First-principles data

We ran DFT (PBEsol) on Au2ZnO4 (space group Fd-3m) (remark: doubtful: a missing or small moment may come from starting with too little spin, or none) and found that its DOS near E<sub>F</sub> (about ±0.4 eV) is 1.057 states/eV per atom.
We ran N12 on IrGa<sub>4</sub>Al (space group I4/mcm, #140) (-2.4% biaxial strain parallel to (001)) and found that its DOS near E<sub>F</sub> (about ±0.4 eV) is 0.357 states/eV per atom, its ΔE vs. the undeformed cell is 13.35 meV/atom and its mean in-plane stress (negative in compression) is -5.613 GPa.
When Ba<sub>5</sub>SrLa<sub>2</sub>In<sub>8</sub> (space group I4/mmm, #139) (+2% biaxial strain parallel to (100)) is calculated with DFT (r2SCAN), the DOS near E<sub>F</sub> (about ±0.4 eV) is 0.646 states/eV per atom, the ΔE vs. the undeformed cell is 6.211 meV/atom and the mean in-plane stress (negative in compression) is 1.331 GPa.
We ran DFT (PBEsol) on La8IrRuZn6 (space group Cmmm) (at 2 GPa) and found that its DOS near E<sub>F</sub> (about ±0.4 eV) is 0.771 states/eV per atom.
When Au3InSb2 (space group Cmcm) is calculated with MS-B86bl, the DOS near E<sub>F</sub> (about ±0.4 eV) is 0.368 states/eV per atom.
When Ba<sub>2</sub>CuFeO<sub>3</sub>S (space group P4/nmm, #129) is calculated with mBEEF, the DOS near E<sub>F</sub> (about ±0.4 eV) is 0.180 states/eV per atom, the spin polarization around the Fermi energy is -28.79 % and the maximum local spin moment is 4.017 Bohr magnetons.
We ran DFT (r2SCAN) on Y<sub>6</sub>In<sub>3</sub>O<sub>2</sub> (space group I4/mmm, #139) (+2.4% biaxial strain parallel to (001)) and found that its DOS near E<sub>F</sub> (about ±0.4 eV) is 0.428 states/eV per atom, its ΔE vs. the undeformed cell is 10.12 meV/atom and its mean in-plane stress (negative in compression) is 2.800 GPa.
We ran hybrid DFT (HSE06) on orthorhombic Cr<sub>3</sub>C<sub>2</sub> (under 4.5 GPa pressure) and found that its DOS near E<sub>F</sub> (about ±0.4 eV) is 0.379 states/eV per atom.
We ran DFT (PBEsol) on Sc<sub>4</sub>Te<sub>3</sub>Se (space group Cmmm, #65) and found that its DOS near E<sub>F</sub> (about ±0.4 eV) is 0.611 states/eV per atom.
When Sr<sub>4</sub>Sc<sub>2</sub>C (space group I4<sub>1</sub>/amd, #141) is calculated with AM05 (remark: doubtful: a missing or small moment may come from starting with too little spin, or none), the DOS near E<sub>F</sub> (about ±0.4 eV) is 2.032 states/eV per atom.
We ran DFT (r2SCAN) on InSb (space group Cmcm, #63) (+1% biaxial strain parallel to (100)) and found that its DOS near E<sub>F</sub> (about ±0.4 eV) is 0.381 states/eV per atom, its ΔE vs. the undeformed cell is 1.426 meV/atom and its mean in-plane stress (negative in compression) is 0.847 GPa.
We ran DFT (r2SCAN) on ZrMnPt<sub>2</sub> (space group Pmmm, #47) (+0.5% biaxial strain parallel to (001)) (remark: not the ground state) and found that its DOS near E<sub>F</sub> (about ±0.4 eV) is 0.726 states/eV per atom and its maximum local spin moment is 3.531 Bohr magnetons.
We ran DFT (PBEsol) on Zn<sub>3</sub>Hg<sub>3</sub>Se<sub>5</sub>Te (space group C2/m, #12) and found that its DOS near E<sub>F</sub> (about ±0.4 eV) is 0.326 states/eV per atom.
We ran DFT (PBEsol) on Hf<sub>2</sub>TiO<sub>5</sub> (space group Cmc2<sub>1</sub>, #36) and found that its DOS near E<sub>F</sub> (about ±0.4 eV) is 0.385 states/eV per atom, its spin polarization around the Fermi energy is 40.96 % and its maximum local spin moment is 1.109 Bohr magnetons.
We ran DFT (PBEsol) on Fe<sub>7</sub>Co<sub>2</sub>Al<sub>3</sub> (space group C2/m, #12) and found that its DOS near E<sub>F</sub> (about ±0.4 eV) is 0.832 states/eV per atom, its spin polarization around the Fermi energy is -15.03 %, its maximum local spin moment is 2.483 Bohr magnetons and its energy relative to the Immm ordering with 67% unlike pairs is -81.09 meV/atom.
When Ca<sub>2</sub>Ag<sub>7</sub>AuP<sub>4</sub> (space group Pm, #6) (+1.2% biaxial strain parallel to (001)) is calculated with DFT-LDA, the DOS near E<sub>F</sub> (about ±0.4 eV) is 0.179 states/eV per atom.
When Mg<sub>2</sub>AgAu<sub>3</sub>Zn<sub>10</sub> (space group Cm, #8) is calculated with DFT (PBEsol), the DOS near E<sub>F</sub> (about ±0.4 eV) is 0.267 states/eV per atom.
When LaNi<sub>12</sub>B<sub>6</sub> (space group R-3m, #166) is calculated with hybrid DFT (HSE06), the DOS near E<sub>F</sub> (about ±0.4 eV) is 0.346 states/eV per atom.
We ran r2SCAN+D3(BJ) on Ta<sub>2</sub>Re<sub>2</sub>S<sub>7</sub>Te (space group P3m1, #156) and found that its DOS near E<sub>F</sub> (about ±0.4 eV) is 0.633 states/eV per atom.
When Sr2CaMgCu4Sb4 (space group C2/m) (+1% biaxial strain in the (001) plane) is calculated with DFT (r2SCAN), the DOS near E<sub>F</sub> (about ±0.4 eV) is 0.091 states/eV per atom, the ΔE vs. the undeformed cell is 1.579 meV/atom and the mean in-plane stress (negative in compression) is 1.053 GPa.
We ran DFT (r2SCAN) on Sr<sub>4</sub>Ni<sub>3</sub>PdIn<sub>4</sub> (space group Pm, #6) (-2% biaxial strain parallel to (010)) and found that its DOS near E<sub>F</sub> (about ±0.4 eV) is 0.624 states/eV per atom and its mean in-plane stress (negative in compression) is -1.551 GPa.
We ran DFT (PBEsol) on Ca<sub>4</sub>La<sub>4</sub>Sb<sub>3</sub>As (space group Amm2, #38) (keeping the Ba<sub>4</sub>La<sub>4</sub>Sb<sub>3</sub>As lattice) and found that its DOS near E<sub>F</sub> (about ±0.4 eV) is 0.838 states/eV per atom.
When Lu<sub>2</sub>Br<sub>5</sub> (space group P2<sub>1</sub>/m, #11) (uniaxial strain ∥ [010]: +3%, transverse dimensions constant) is calculated with rev-vdW-DF2 (remark: doubtful: the average over energy may be far from the value at the Fermi level itself, and can even change the other way), the DOS near E<sub>F</sub> (about ±0.4 eV) is 0.373 states/eV per atom.
We ran DFT (r2SCAN) on Si-II and found that its DOS near E<sub>F</sub> (about ±0.4 eV) is 0.335 states/eV per atom.
We ran hybrid DFT (HSE06) on NbW<sub>4</sub>Si<sub>3</sub>C<sub>8</sub> (space group P3m1, #156) and found that its DOS near E<sub>F</sub> (about ±0.4 eV) is 0.345 states/eV per atom.
When HfZr<sub>2</sub>VN<sub>4</sub> (space group C2, #5) (FM) is calculated with OFR2, the DOS near E<sub>F</sub> (about ±0.4 eV) is 0.375 states/eV per atom, the spin polarization around the Fermi energy is 19.57 % and the maximum local spin moment is 1.878 Bohr magnetons.
We ran DFT (PBEsol) on Mg3Zr2TaZn3Sn3 (space group P-1) (P-1 order with 44% unlike pairs) and found that its DOS near E<sub>F</sub> (about ±0.4 eV) is 0.450 states/eV per atom and its energy relative to the P-1 ordering with 67% unlike pairs is -3.338 meV/atom.
We ran r2SCAN+D3(BJ) on TiHfZrTaSe<sub>8</sub> (space group Cm, #8) (under 1 GPa pressure) and found that its DOS near E<sub>F</sub> (about ±0.4 eV) is 0.333 states/eV per atom.
When NbWMn2 (space group P4/mmm) (P4/mmm order with 67% unlike pairs) is calculated with DFT (r2SCAN), the DOS near E<sub>F</sub> (about ±0.4 eV) is 0.758 states/eV per atom and the energy relative to the ordered Fm-3m structure is 1.553 meV/atom.
We ran DFT (r2SCAN) on AuNiF<sub>6</sub> (space group P-3, #147) and found that its DOS near E<sub>F</sub> (about ±0.4 eV) is 0.228 states/eV per atom, its spin polarization around the Fermi energy is -56.77 % and its maximum local spin moment is 1.640 Bohr magnetons.
We ran MS0 on CrAu3 (space group Pm-3m) (spins up-up-down) and found that its DOS near E<sub>F</sub> (about ±0.4 eV) is 0.404 states/eV per atom, its spin polarization around the Fermi energy is 2.86 %, its maximum local spin moment is 3.868 Bohr magnetons and its relative energy (ferromagnetic start = 0) is 33.54 meV per Cr atom.
We ran DFT (r2SCAN) on Ag3Mn3VS8 (space group R-3m) (-0.75% biaxial strain in the (0001) plane) and found that its DOS near E<sub>F</sub> (about ±0.4 eV) is 0.328 states/eV per atom, its spin polarization around the Fermi energy is 91.24 % and its maximum local spin moment is 3.656 Bohr magnetons.